crystal	space group	case	theory	remark	result
indium gold bismuth antimonide In<sub>2</sub>Au<sub>4</sub>BiSb	Amm2	periodic 1/1 multilayer	BEEF-vdW	-	density of states within about 0.4 eV of the Fermi level 0.404 states/eV per atom
chalcopyrite CdSiAs<sub>2</sub>	I-42d	-	mBJ	-	hole mass (harmonic mean over directions) 0.234 m_e
ordered Ba<sub>0.5</sub>Sr<sub>0.5</sub>AuSi	P-6m2	periodic 2/2 multilayer	HSE06	doubtful: it includes the strain energy of another functional's geometry	formation energy -0.6 eV per atom
nickel tin bismuth antimonide Ni<sub>4</sub>SnBiSb<sub>2</sub>	Pmm2	periodic 1/1 multilayer	PET-OMat-S (machine-learned potential)	-	formation energy -0.1 eV per atom
IrTeF	P3m1	-	HSE06+D3	-	density 9.924 g/cm³; mean distance to the nearest neighbour 2.424 Å; lattice constant a 3.638 Å; lattice constant c 4.946 Å; mean distance from Te to its 3 nearest neighbours 2.510 Å
intermetallic Ba<sub>2</sub>PtAu	R3m	-	SCAN+rVV10	doubtful: it includes the strain energy of another functional's geometry	formation energy -0.7 eV per atom
ordered Rb<sub>0.5</sub>K<sub>0.5</sub>O	C2/m	periodic 2/2 multilayer	r²SCAN	-	density 3.177 g/cm³; mean distance to the nearest neighbour 2.128 Å; lattice constant a 7.146 Å; lattice constant b 6.906 Å; lattice constant c 13.26 Å; β of the conventional cell 90.05 °
intermetallic Y<sub>4</sub>AgAuMg<sub>2</sub>	P4/mmm	periodic 1/1 multilayer	HSE06	-	theoretical band gap 0.0 eV
LuOBr	-	2D form, bilayer, 180° twist, Br on top of O	HSE06+D3	-	electron affinity 2.8 eV
ordered Na<sub>0.5</sub>Li<sub>0.5</sub>TiS<sub>2</sub>	P2<sub>1</sub>/m	periodic 2/2 multilayer	r²SCAN	-	density 3.088 g/cm³; mean distance to the nearest neighbour 2.498 Å; lattice constant a 6.509 Å; lattice constant b 3.479 Å; lattice constant c 12.06 Å; β of the conventional cell 90.20 °
intermetallic TiMgGa	P6<sub>3</sub>/mmc	-	PBEsol	-	elastic constant C33 191.8 GPa; elastic constant C44 76.08 GPa; highest zone-centre vibration of the computed cell 342.3 cm⁻¹; Poisson's ratio (Hill average) 0.225; longitudinal speed of sound in a polycrystal 6.062 km/s; transverse speed of sound in a polycrystal 3.613 km/s
intermetallic LiMgIr<sub>4</sub>Sn<sub>4</sub>	Pmm2	periodic 1/1 multilayer	optB88-vdW	doubtful: it includes the strain energy of another functional's geometry	formation energy -0.2 eV per atom
ordered PtPdNiAl<sub>0.5</sub>Ga<sub>0.5</sub>	Pmmm	periodic 2/2 multilayer	HISS	doubtful: the k-mesh, or the interpolation on it, may be too coarse	net magnetic moment 0.2 μB per atom
NbMnNi2	I4/mmm	-	PBEsol	-	reflectance at 589 nm 61.73 %; refractive index at 589 nm 4.275; extinction coefficient at 589 nm 4.105; refractive index at 193 nm 0.906; extinction coefficient at 193 nm 2.438
intermetallic TiCrAu<sub>10</sub>	Pmmm	periodic 1/1 multilayer	r²SCAN	-	formation energy -0.1 eV per atom
ScCoBC	Pmm2	periodic 3/3 multilayer	PBEsol	-	density 4.918 g/cm³; mean distance to the nearest neighbour 1.841 Å; lattice constant a 3.209 Å; lattice constant b 4.584 Å; lattice constant c 17.45 Å; mean distance from C to its nearest neighbour 1.382 Å